[G0W0@r²SCAN, before the exciton] β-barium borate: calculated QP gap E_g (G₀W₀, no e–h interaction) = 7.89 eV
[G0W0@r²SCAN, before the exciton] lithium orthotantalate (Li3TaO4) (space group Pmn21, no. 31): calculated QP gap E_g (G₀W₀, no e–h interaction) = 8.00 eV
[G0W0@r²SCAN, before the exciton] AlLiK2H6 (space group R-3m, no. 166): calculated QP gap E_g (G₀W₀, no e–h interaction) = 5.33 eV
[G0W0@r²SCAN, before the exciton] palmierite-type Ba3Nb2O8 (space group R-3m): calculated QP gap E_g (G₀W₀, no e–h interaction) = 6.63 eV
[G0W0@r²SCAN, before the exciton] SrLi2H4 (space group Cmmm, no. 65): calculated QP gap E_g (G₀W₀, no e–h interaction) = 3.08 eV
[G0W0@r²SCAN, before the exciton] CaCs2H4 (space group I4/mmm, no. 139): calculated QP gap E_g (G₀W₀, no e–h interaction) = 5.60 eV
[G0W0@r²SCAN, before the exciton] InZn2LiSe4 (space group I-42m, no. 121): calculated QP gap E_g (G₀W₀, no e–h interaction) = 2.86 eV
[G0W0@r²SCAN, before the exciton] TiP2O6 (space group R-3): calculated QP gap E_g (G₀W₀, no e–h interaction) = 4.70 eV
[G0W0@r²SCAN, before the exciton] double perovskite CaBa2TeO6: calculated QP gap E_g (G₀W₀, no e–h interaction) = 5.96 eV
[G0W0@r²SCAN, before the exciton] InNaCs2H6 (space group R-3m, no. 166): calculated QP gap E_g (G₀W₀, no e–h interaction) = 3.67 eV
[G0W0@r²SCAN, before the exciton] Ba3(BO3)P (space group R3m): calculated QP gap E_g (G₀W₀, no e–h interaction) = 2.65 eV
[G0W0@r²SCAN, before the exciton] cesium azide (CsN3) (space group C2/m, no. 12): calculated QP gap E_g (G₀W₀, no e–h interaction) = 7.58 eV